Q: What does HSE06 hybrid DFT give for Ca on Ga's site in zinc-blende GaSb (F-43m)?
A: The distance between Ca and its nearest neighbor Sb in the 0 charge state is 2.92 angstrom, the distance of the Ca atom from the lattice site, charge 0 is 1.08 angstrom, the distance between Ca and its nearest neighbor Sb in the -1 charge state is 2.93 angstrom and the distance of the Ca atom from the lattice site, charge -1 is 2.24 angstrom.

Q: What does ωB97M-V/SMD//B3LYP-D4 give for H₃O⁺-mediated In–As bond hydrolysis in In(OH)₂(H₂O)–AsH₂ (InAs cluster model) in aqueous solution (1 extra explicit H2O, etchant concentration 1 mol/L, hydrolytic mechanism) (remark: this method missed its lab check; the metal has fewer neighbors than in many solids, so may react far more easily than its film; the metal may hold too few waters; with so few waters the barrier may be far off; ωB97M-V's barriers on metals are below measured ones)?
A: The ΔG‡ component at 25 °C from the electronic energy in vacuum is 139.4 kJ mol⁻¹, the ΔΔG‡_solv (continuum model, 25 °C) is -33.7 kJ mol⁻¹, the ZPE part of the Gibbs barrier (25 °C) is -2.8 kJ mol⁻¹, the thermal enthalpy correction to ΔG‡ (excluding ZPE) at 25 °C is -11.8 kJ mol⁻¹ and the contribution of the entropy of activation to ΔG‡ at 25 °C (−TΔS‡) is 24.8 kJ mol⁻¹.

Task: estimate the r²SCAN with a full core hole result for an O atom (neighbours Zn at 1.97 Å (which has 4 O), Zn at 2.07 Å (5 O), In at 2.13 Å (6 O), In at 2.29 Å (6 O)) in In-Ga-Zn oxide (amorphous, 1:1:2 metal atomic ratio) (defect-free, melt-quenched sample 8, broadened by 1 eV, energy scale aligned to the experimental peak of ZnO) (remark: such values missed their lab check; a learned potential made the glass).
Answer: O K-edge onset energy (σ = 0.25 Mb) 531.78 eV, O K-edge XAS centroid (528–548 eV) 538.28 eV, E_peak (O K-edge XAS, peak 1 of 3) 533.4 eV, energy position of oxygen K-edge XANES peak 2 of 3 537.4 eV and photon energy at the 3rd of 3 O K-edge absorption maxima 546.3 eV

Q: What does LAK on r²SCAN geometries give for an In atom (neighbours O at 1.99, 2.09, 2.12 and 2.49 Å; H at 1.77 Å; nearest metal Zn at 2.94 Å; 1.77 Å from the defect) at an O vacancy holding one H (charge +1; as H on metal; the missing O was bonded to 2 In and 2 Zn; nearest metals In at 1.8 Å, In at 2.1 Å, Zn at 2.4 Å, Zn at 2.7 Å and Zn at 2.9 Å) in In-Ga-Zn oxide (amorphous, 5:1:6 metal atomic ratio) (remark: such values missed their lab check, which had only other elements; a learned potential made the glass; includes a lasting rearrangement of the glass; the sign means little, as η is near 1)?
A: The ¹¹⁵In NMR quadrupolar coupling parameter C_Q is -331 MHz and the η (EFG) is 0.88.

Q: What does rev-vdW-DF2 give for the band of the antisymmetric deformation of CH3 bonded to N (mixed with the umbrella of CH3 bonded to N; the higher in wavenumber of 2 such; 16 modes per cell) at the reacting site after the step Ta(NMe2)5 → Ta(NMe2)4* + NMe2* on Ru(0001) (clean) (A_cell = 1.0 nm²) (remark: not checked against measurements; the product may have lower forms)?
A: The infrared intensity I_⊥ (per cell, field perpendicular to the surface plane) is 8.6 km/mol.

Task: estimate the r²SCAN+rVV10 result for Zr(NEtMe)4 adsorbed on Ge(100)-(2×1), with one H on each dimer atom (molecular adsorption, coverage 0.39 nm⁻²).
Answer: net charge of the adsorbed species by Bader partitioning 0.00 e and vacuum energy level shift on adsorption -0.20 eV

Task: estimate the DD-PBE0 on r²SCAN geometries result for Mo interstitial in a-As₂Se₃ (net charge 0, mean of the cells) (remark: not checked against measurements; a learned potential made the glass; a saddle is unconfirmed; a lower path may be missing; the guest binds to a flaw of the glass in some cells; the glass settles at the lowest site, which raises the barrier).
Answer: E_m for migration 10 Å away from the lowest-energy site 2.42 eV

Q: What does RPBE//r²SCAN+rVV10 give for the reaction Ga(CH3)2* + H* → GaCH3* + CH4(g) (elimination from an adsorbed fragment; the group's CH3 leaves with the other site's H) at two bonded surface atoms (Ge-Ga(CH3)2 and Ge-H) on otherwise hydrogen-terminated Si(110) surface (lateral cell size 1.25 nm²) (remark: not checked against measurements)?
A: The E(separated products) − E(initial state) is 0.23 eV, the ΔE_rxn,sep at the best site found is 0.17 eV, the reaction energy to the bound products, pre-desorption is 0.32 eV and the ΔE_des (gaseous product) is -0.10 eV.

Task: estimate the r²SCAN on HSE06 geometries result for an interstitial H atom (Hᵢ) in ZrSiO₄ (zirconium silicate) (I4₁/amd) (charge 0, spin 1/2, about C1 symmetry, nucleus: O with 1 Si at 1.61 Å and 2 Zr at 2.19 Å, 2.19 Å from the atom with the most spin) (remark: this charge is never the stable one; the sign means little, as η is near 1).
Answer: C_Q(¹⁷O) -2.50 MHz

Task: estimate the HSE06 hybrid DFT result for N on O's site next to Zn on Al's site in α-Al2O3 (R-3c) (charge 0, spin 1, about C1 symmetry, nucleus: O with 4 Al at 1.85 to 2.03 Å, 2.7 Å from the atom with the most spin).
Answer: ¹⁷O isotropic hyperfine coupling constant -5.60 MHz, axial component of the ¹⁷O hyperfine tensor, (A∥ − A_iso)/2 -3.79 MHz, C_Q(¹⁷O) 2.21 MHz, quadrupole asymmetry parameter 0.65, Voronoi spin population of the atom 0.040 electrons and integrated s spin density inside the atomic PAW sphere 0.002 electrons

Q: What does RPBE//rev-vdW-DF2 give for Al(C₂H₅)₃Cl* + RuCl₃* → Al(C₂H₅)₂Cl* + Ru(C₂H₅)Cl₃* on RuAl(110) (Al/Ru termination) (remark: a bond is so stretched that an adsorbate may be little more than its pieces; the barrier may be far too high, as the path may not begin at the reactant's lowest pose; no saddle, as the path falls straight to the products)?
A: The barrier along the proposed path, relative to the separately adsorbed reactants is 0.27 eV.

Task: estimate the RPBE on r²SCAN geometries result for Ni solute in Ti (titanium) (P6₃/mmc) (remark: the same calculation in r2SCAN missed its lab check on differences between solutes; this route is in doubt).
Answer: activation energy for vacancy-mediated diffusion at equilibrium, referenced to the most stable site 2.71 eV

Q: What does r²SCAN with a full core hole give for an O atom (neighbours Ga at 1.82 Å (which has 5 O), Ga at 1.86 Å (5 O), In at 2.07 Å (5 O); 3.01 Å from the defect) at an O vacancy (charge 0; the missing O was bonded to 1 In and 2 Ga; nearest metals Ga at 1.6 Å, Ga at 1.6 Å, In at 2.3 Å, Ga at 3.5 Å and Ga at 3.8 Å) in In-Ga-Zn oxide (amorphous, 2:3:1 metal atomic ratio) (spectrum broadened by 1 eV, photon energies calibrated using the experimental ZnO peak) (remark: not checked against measurements; a learned potential made the glass)?
A: The O K-edge absorption cross section at the 1st of 3 peaks is 0.77 Mb, the O K-edge absorption cross section at the 2nd of 3 peaks is 0.79 Mb and the photoabsorption cross-section σ at the 3rd of 3 O K-edge peaks is 0.78 Mb.

Task: estimate the PBEsol ΔSCF on HSE06 geometries result for an O atom (bonded to 2 Zr at 2.08 to 2.41 Å and 2 Hf at 2.16 to 2.30 Å; 2.3 Å from the defect's centre; 5.2 Å into the orthorhombic Hf0.5Zr0.5O2 from the interface) at an O vacancy (charge +2; 4.5 Å into the orthorhombic Hf0.5Zr0.5O2 from the interface) in a stack of layer of (100)-oriented o-Hf₀.₅Zr₀.₅O₂ with an amorphous SiO₂ underlayer (remark: atoms' shifts narrowly missed their lab check; one small model of the interface; the alloy is an ordered stand-in; includes a wider rearrangement of the stack).
Answer: O 1s CLS referenced to the mean line inside the orthorhombic Hf₀.₅Zr₀.₅O₂ without the defect 0.76 eV, ground-state part of the O 1s core-level binding-energy shift vs. the average line in pristine orthorhombic Hf₀.₅Zr₀.₅O₂ 0.83 eV and final-state contribution to the O 1s core-level shift relative to the average line inside defect-free orthorhombic Hf₀.₅Zr₀.₅O₂ -0.07 eV

Task: estimate the ωB97M-V//ωB97X-D3(BJ) result for gaseous SiCl2(iPr-amd) (name: dichloro(N,N'-diisopropylacetamidinato)silicon) (remark: not checked against measurements).
Answer: adiabatic EA (anion rearranges during geometry optimization) 2.19 eV

Task: estimate the r²SCAN+rVV10 result for 2H-MoSe2 (P63/mmc) with W on 4.17% of the Mo sites (6.7×10²⁰ cm⁻³) (bulk layered crystal, periodic array of neutral dopants, at the undoped r2SCAN+rVV10 lattice, site symmetry -6m2) (remark: not checked against measurements).
Answer: average distance from W to its nearest neighbors 2.529 angstrom, displacement of the W atom from its ideal lattice site 0.00 angstrom and average bond length of the replaced host atom before doping 2.530 angstrom

Q: What does rev-vdW-DF2 give for the band of the Si-O stretch of OH bonded to Hf and Si (mixed with the torsion of OH bonded to Si; 2 modes per cell) at the reacting site before the step Hf-O-H* + TiCl4 → Hf-O-TiCl3* + HCl (earlier: HfCl4 binds at O-H and loses Cl as HCl, then H2O replaces the grafted group's Cl with OH, releasing HCl (three times)) on (101)-oriented alpha-cristobalite SiO₂ with 4.9 Q3 Si-OH surface sites per nm² (A_cell = 1.6 nm²) (remark: not checked against measurements)?
A: The infrared intensity I_⊥ (per cell, field perpendicular to the surface plane) is 20 km/mol.

Q: What does r²SCAN on r²SCAN+rVV10 geometries give for a surface Hf atom (bonded to 6 O, and to O of the adsorbate; 1.7 Å below the adsorbate-free surface's top heavy atom; one of 3 alike) beside intact adsorbed dicobalt hexacarbonyl tert-butylacetylene on hydroxyl-covered monoclinic HfO₂(-111) with OH densities of 2.3 nm⁻² (terminal) and 2.3 nm⁻² (bridging) (adsorption density 0.76 nm⁻²)?
A: The net Bader charge of the hafnium atom in the ground state is 2.66 e and the spread of initial-state Hf 4f7/2 binding-energy shifts over like sites (maximum minus minimum) is 0.13 eV.

Task: estimate the LAK on r²SCAN geometries result for a Ga atom (bonded to 4 O at 1.83 to 1.89 Å) (the 2nd highest in coupling of 3 such) in a-Ga-Zn-O (cation ratio Ga:Zn = 1:1) (pristine, quenched model 7) (remark: such values missed their lab check; a learned potential made the glass).
Answer: ⁷¹Ga C_Q 14.9 MHz

Task: estimate the binary-encounter-Bethe (BEB) theory on G0W0 levels//ωB97X-D3(BJ) result for gaseous MgCl(OEt) (name: chloro(ethoxo)magnesium) (remark: not checked against measurements).
Answer: total electron impact ionisation cross-section at 100 eV 13.4 Å², total electron impact ionisation cross-section at 200 eV 10.5 Å², total electron impact ionisation cross-section at 500 eV 6.08 Å² and total electron impact ionisation cross-section at 1000 eV 3.67 Å²

Q: What does harmonic transition-state theory on rev-vdW-DF2 give for the reaction Rh(Me-amd)(CO)2* → Rh(Me-amd)(CO)* + CO* on Rh(111) precovered with 10.2 Si per nm² (1.57 nm² cell, Me-amd: N,N'-dimethylacetamidinate) (remark: this method missed its lab check on clean surfaces' barriers; the barrier may be too high, as the path starts above the reactants' lowest state; may be too fast, as any rise to the separated fragments isn't counted)?
A: The log10 of the reactive sticking probability at 300 °C is 0.0.

Task: estimate the rev-vdW-DF2 result for the dissociation of adsorbed CH₃NC(CH₃)NCH into adsorbed CH₃NC(CH₃)N and CH on the Al-terminated NiAl(100) surface (remark: this method missed its lab check).
Answer: barrier height from the adsorbed reactant to the transition state 0.63 eV

Q: What does DFT (PBEsol) give for Hf₀.₅Zr₀.₅O₂:(Sc,P) in the polar Pca2₁ phase, on 9.38% and 9.38% of cation sites respectively (zero stress, single Hf₁₃Zr₁₃Sc₃P₃O₆₄ SQS, homogeneous polarization switching via Pbcm, O ions crossing the cation planes) (remark: not checked against measurements)?
A: The ferroelectric switching energy barrier is 147.3 meV per formula unit, the total energy change on polarization reversal with the dopant configuration frozen is -1.2 meV per formula unit and the spontaneous polarisation along c, taken as half the switched charge is 83.7 μC cm⁻².

Task: estimate the harmonic transition-state theory on optB88-vdW//rev-vdW-DF2 result for the Al(C₂H₅)₃* → Al(C₂H₅)₂* + C₂H₅* step on a mixed Al/Sc-terminated Al₃Sc(111) slab carrying 6.9 co-adsorbed Cl per nm² (lateral cell area: 1.16 nm²) (remark: the same calculation in rev-vdW-DF2 missed its lab check on clean surfaces' barriers; the layer rearranges into a higher form than its reference, and a lower one may exist; any barrier to entering the layer is left out; may be too fast, as any rise to the separated fragments isn't counted).
Answer: log10 of the reactive sticking coefficient at 300 °C, neglecting site blocking by the layer -3.8